DFT results

1. α-cristobalite SiO2(101) with 4.9 single silanols per nm², after adding 2.5 HF per nm², one impact of a neutral 25 eV Ar atom, incident along the normal, aimed at a point 0.1 Å from the highest Si atom, on a line that passes 0.65 Å from F 0.4 Å above the top and 0.10 Å from Si 1.1 Å below the top, slab at 0 K: r2SCAN molecular dynamics (remark: not checked against measurements; the total energy wasn't well conserved; one trajectory, not a mean) kinetic energy of the scattered Ar 1.62 eV, final-to-initial energy ratio of scattered Ar 6.5 %